Within HSE06 with spin–orbit coupling, the In₀.₅Ga₀.₅As/In₀.₅Ga₀.₅P heterojunction (substrate: In₀.₂₅Al₀.₇₅As(001)) is found to have an electron barrier from the first layer into the second of 0.513 eV, a hole barrier from the first layer into the second of 0.439 eV, a calculated first layer's gap of 0.727 eV and a calculated second layer's gap of 1.68 eV.
the InAs₀.₉₃₇₅Sb₀.₀₆₂₅/In₀.₅₆₂₅Al₀.₄₃₇₅As heterojunction (substrate: GaSb(001)) was studied in HSE06 with spin–orbit coupling, where its electron barrier from the first layer into the second equals 0.536 eV, its hole barrier from the first layer into the second equals 0.143 eV, its calculated first layer's gap equals 0.208 eV and its calculated second layer's gap equals 0.887 eV.
Within HSE06 with spin–orbit coupling, the InAs/Al₀.₅Ga₀.₅As₀.₃₇₅Sb₀.₆₂₅ heterojunction (substrate: InP(001)) is found to have an electron barrier from the first layer into the second of 1.21 eV, a hole barrier from the first layer into the second of -0.186 eV, a calculated first layer's gap of 0.319 eV and a calculated second layer's gap of 1.34 eV.
β-Al0.25Ga1.75O3/β-Al1.5In0.5O3 on β-Al0.75Ga1.25O3(010) was studied in a dielectric-dependent hybrid with spin–orbit coupling, where its electron barrier from the first layer into the second equals 0.510 eV, its calculated first layer's gap equals 5.42 eV and its calculated second layer's gap equals 6.18 eV.
the β-Al₀.₂₅In₀.₅Ga₁.₂₅O₃/β-Al₀.₇₅In₀.₂₅GaO₃ heterojunction (substrate: β-Al₀.₂₅In₀.₂₅Ga₁.₅O₃(−201)) was studied in a dielectric-dependent hybrid with spin–orbit coupling, where its electron barrier from the first layer into the second equals 0.478 eV, its calculated first layer's gap equals 4.65 eV and its calculated second layer's gap equals 5.39 eV.
the Mg₀.₁₂₅Zn₀.₈₇₅O/Cd₀.₂₅Zn₀.₇₅O heterojunction (substrate: Mg₀.₁₈₇₅Zn₀.₈₁₂₅O(10−10)) was studied in HSE06 with spin–orbit coupling, where its electron barrier from the first layer into the second equals -0.654 eV, its calculated first layer's gap equals 2.74 eV and its calculated second layer's gap equals 1.92 eV.
Within HSE06 with spin–orbit coupling, the InAs/In₀.₆₈₇₅Al₀.₃₁₂₅As heterojunction (substrate: AlSb(001)) is found to have an electron barrier from the first layer into the second of 0.379 eV, a hole barrier from the first layer into the second of 0.0365 eV, a calculated first layer's gap of 0.175 eV and a calculated second layer's gap of 0.591 eV.
the In₀.₄₃₇₅Al₀.₅₆₂₅P/AlP₀.₆₈₇₅Sb₀.₃₁₂₅ heterojunction (substrate: GaAs(001)) was studied in HSE06 with spin–orbit coupling, where its electron barrier from the first layer into the second equals -0.0757 eV, its hole barrier from the first layer into the second equals -0.676 eV, its calculated first layer's gap equals 2.18 eV and its calculated second layer's gap equals 1.42 eV.
GaAs0.3125Sb0.6875/In0.25Al0.75As on In0.25Ga0.75As(001) was studied in HSE06 with spin–orbit coupling, where its electron barrier from the first layer into the second equals 0.0700 eV, its hole barrier from the first layer into the second equals 1.13 eV, its calculated first layer's gap equals 0.727 eV and its calculated second layer's gap equals 1.93 eV.
Within HSE06 with spin–orbit coupling, the In₀.₄₃₇₅Ga₀.₅₆₂₅As/Al₀.₃₇₅Ga₀.₆₂₅As₀.₇₅Sb₀.₂₅ heterojunction (substrate: GaAs(001)) is found to have an electron barrier from the first layer into the second of 0.692 eV, a hole barrier from the first layer into the second of -0.0643 eV, a calculated first layer's gap of 0.784 eV and a calculated second layer's gap of 1.41 eV.
the In₀.₂₅Ga₀.₇₅As/Al₀.₆₂₅Ga₀.₃₇₅As₀.₈₁₂₅Sb₀.₁₈₇₅ heterojunction (substrate: In₀.₂₅Ga₀.₇₅As(001)) was studied in HSE06 with spin–orbit coupling, where its electron barrier from the first layer into the second equals 0.729 eV, its hole barrier from the first layer into the second equals 0.118 eV, its calculated first layer's gap equals 0.883 eV and its calculated second layer's gap equals 1.73 eV.
Within HSE06 with spin–orbit coupling, the Si₀.₀₆₂₅Ge₀.₉₃₇₅/Si₀.₉₃₇₅Sn₀.₀₆₂₅ heterojunction (substrate: Si₀.₃₇₅Ge₀.₆₂₅(001)) is found to have an electron barrier from the first layer into the second of -0.579 eV, a hole barrier from the first layer into the second of 0.594 eV, a calculated first layer's gap of 0.769 eV and a calculated second layer's gap of 0.784 eV.
Within HSE06 with spin–orbit coupling, the In₀.₂₅Ga₀.₇₅As₀.₃₁₂₅P₀.₆₈₇₅/In₀.₃₁₂₅Al₀.₆₈₇₅P heterojunction (substrate: GaAs(001)) is found to have an electron barrier from the first layer into the second of -0.138 eV, a hole barrier from the first layer into the second of 0.517 eV, a calculated first layer's gap of 1.71 eV and a calculated second layer's gap of 2.09 eV.
Within HSE06 with spin–orbit coupling, the In₀.₈₁₂₅Ga₀.₁₈₇₅As/Al₀.₇₅Ga₀.₂₅As₀.₅₆₂₅Sb₀.₄₃₇₅ heterojunction (substrate: InP(001)) is found to have an electron barrier from the first layer into the second of 1.05 eV, a hole barrier from the first layer into the second of 0.0684 eV, a calculated first layer's gap of 0.421 eV and a calculated second layer's gap of 1.54 eV.
the In₀.₃₇₅Ga₀.₆₂₅As/In₀.₅Al₀.₅P heterojunction (substrate: In₀.₅Al₀.₅P(001)) was studied in HSE06 with spin–orbit coupling, where its electron barrier from the first layer into the second equals 0.484 eV, its hole barrier from the first layer into the second equals 0.896 eV, its calculated first layer's gap equals 0.811 eV and its calculated second layer's gap equals 2.19 eV.
Within HSE06 with spin–orbit coupling, the In₀.₅₆₂₅Ga₀.₄₃₇₅As₀.₈₇₅P₀.₁₂₅/In₀.₂₅Al₀.₆₈₇₅Ga₀.₀₆₂₅As heterojunction (substrate: InP(001)) is found to have an electron barrier from the first layer into the second of 0.742 eV, a hole barrier from the first layer into the second of 0.250 eV, a calculated first layer's gap of 0.707 eV and a calculated second layer's gap of 1.70 eV.